Calculated properties

Sr₂OI₂ in Ibam by PBE+D3 → mean electron mass 0.31 m_e
ordered Sn₀.₂₅Si₀.₇₅S₂ in C2 by revPBE (remark: doubtful) → mean electron mass 1.41 m_e
ordered Mg₀.₅Cd₀.₅Co₂O₄ in F4̄3m by TASK → mean electron mass 0.99 m_e
PbF4 in I4/mmm, sheet, 3 layers by PBE+D3 → mean electron mass 0.80 m_e
Mg₄Zn₂S₃Te₃ in Cm by r2SCAN meta-GGA → mean electron mass 0.25 m_e
ordered Zr₀.₅Ti₀.₅PCl in Pm by rVV10 → mean electron mass 1.55 m_e
ordered CsK₀.₅Rb₀.₅S₃ in Cm by DFT (PBEsol) → mean electron mass 0.68 m_e
Li2ScBiS4 in C2/m by DFT (PBEsol) (remark: doubtful) → mean electron mass 0.88 m_e
Pb3Sn2GeP6 in P31m by DFT-LDA → mean electron mass 0.31 m_e
Ga₂ScInO₆ in R3 by r2SCAN meta-GGA → mean electron mass 0.32 m_e
ordered BiSbSe₀.₅S₀.₅Te₂ in Cm by r2SCAN meta-GGA → mean electron mass 0.16 m_e
BiSb₃Se₄Te₂ in Pm, free-standing 2D crystal, 1 layer by r2SCAN+D3(BJ) → mean electron mass 0.12 m_e
2H-PbI₂, free-standing 2D crystal, 3 layers by PBE+D3(BJ) → mean electron mass 0.25 m_e
Ga4AlPAs4 in Imm2 by DFT (PBEsol) → mean electron mass 0.06 m_e
HfZrTiGeO₈ in P2 by DFT (PBE) (remark: doubtful) → mean electron mass 1.37 m_e
perovskite BaZrS3 in Pnma by rev-vdW-DF2 → mean electron mass 0.28 m_e
Bi₃Y₂LuO₉ in P31m by DFT (PBE) → mean electron mass 0.46 m_e
ZrSn₂GeSi₂N₈ in Pm by DFT (PBE) → mean electron mass 0.30 m_e
CaSnTa₂O₇ in Imma by SCAN → mean electron mass 0.79 m_e
Sc₄AlGaN₆ in C2/m by DFT (PBEsol) → mean electron mass 0.34 m_e
ordered AlP₀.₈As₀.₂ in Imm2 by vdW-DF-cx (remark: doubtful) → mean electron mass 0.32 m_e
Hf₂ZrS₄Se₂ in C2/m, free-standing 2D crystal, 2 layers by r2SCAN+D3(BJ) (remark: doubtful) → mean electron mass 0.48 m_e
ordered Ge₁.₅Sn₁.₅N₄ in Pm by vdW-DF-C09 → mean electron mass 0.16 m_e
Li₄Si₂PN₃ in Amm2 by DFT (PBE) → mean electron mass 0.35 m_e
Mg₃Si₂GeN₆ in P31m by DFT (PBEsol) → mean electron mass 0.25 m_e
Ba2Sr2Mg2P3Cl3 in Cm by r2SCAN meta-GGA → mean electron mass 0.30 m_e
ZnCdTiSnO6 in R3 by DFT (PBEsol) → mean electron mass 0.36 m_e
Mo3SeS2Te3, sheet by r2SCAN meta-GGA → mean electron mass 0.59 m_e
In₃AlB₂P₃Sb₃ in P31m by DFT (PBEsol) → mean electron mass 0.18 m_e
ordered Mg₀.₂₅Cd₀.₂₅Zn₀.₅S in R3m by vdW-DF-cx → mean electron mass 0.18 m_e
Na3MnCAsO7 in P21/m by optB86b-vdW → mean electron mass 0.53 m_e
PtS₂ in P3̄m1, free-standing 2D crystal, 4 layers by MS2 → mean electron mass 0.38 m_e